Simulation summary

LAK on r²SCAN geometries predicts that P-4m2 GaAlAs2 doped with 1.4×10²¹ cm⁻³ Zn (12.5% of the Ga sites) (atomically ordered alloy, neutral dopants on a regular lattice, r2SCAN cell of the dopant-free crystal, SOC off) (remark: not checked against measurements) has an energy of the conduction valley at Γ relative to the band edge (undoped host) of 0.142 eV, a change on doping in the energy of the conduction valley at Γ relative to the band edge of 0.001 eV, an energy of the conduction valley at 0.94 of the way from Γ to M relative to the band edge (undoped host) of 0.247 eV and a change on doping in the energy of the conduction valley at 0.94 of the way from Γ to M relative to the band edge of -0.043 eV.

r2SCAN meta-GGA gives GaAlAs2 in the P-4m2 structure with 1.56% substitution of As by C (3.4×10²⁰ cm⁻³) (atomically ordered alloy, neutral dopants on a regular lattice, r2SCAN cell of the dopant-free crystal, SOC off) (remark: not checked against measurements) an energy of the conduction valley at Γ relative to the band edge (undoped host) of 0.074 eV, a change on doping in the energy of the conduction valley at Γ relative to the band edge of -0.042 eV, an energy of the conduction valley at 0.94 of the way from Γ to M relative to the band edge (undoped host) of 0.304 eV and a change on doping in the energy of the conduction valley at 0.94 of the way from Γ to M relative to the band edge of 0.015 eV.

r2SCAN meta-GGA predicts that GaAlAs2 in the P-4m2 structure with 3.12% substitution of Ga by Be (3.4×10²⁰ cm⁻³) (atomically ordered alloy, neutral dopants on a regular lattice, r2SCAN cell of the dopant-free crystal, SOC off) (remark: not checked against measurements) has an energy of the conduction valley at Γ relative to the band edge (undoped host) of 0.074 eV, a change on doping in the energy of the conduction valley at Γ relative to the band edge of -0.004 eV, an energy of the conduction valley at 0.94 of the way from Γ to M relative to the band edge (undoped host) of 0.304 eV and a change on doping in the energy of the conduction valley at 0.94 of the way from Γ to M relative to the band edge of -0.008 eV.